Simulation summary

At the DD-PBE0 on HSE06 geometries level, Zr_Hf-Nb_Hf in m-hafnia (charge 0, spin 1/2, about C1 symmetry, nucleus: Hf with 7 O at 2.05 to 2.24 Å, 3.39 Å from the atom with the most spin) shows a net unpaired spin inside the atomic Voronoi polyhedron of 0.005 electrons.